Simulation summary

[RPBE//rev-vdW-DF2] the reaction CH3C(C)C(CH3)O* + O* → CH3C(C)C(CH2)O* + OH* on Ru(0001) (remark: the barrier may be too low, as DFT didn't follow the whole path): activation energy relative to the separately adsorbed reactants = 1.46 eV
[rev-vdW-DF2] MoO2Br2* + AlH3* → AlH3Br* + MoO2Br* on Mo(110) (remark: this method missed its lab check; the path may rise further; only an estimate, as no saddle converged): activation energy relative to the separately adsorbed reactants = 0.82 eV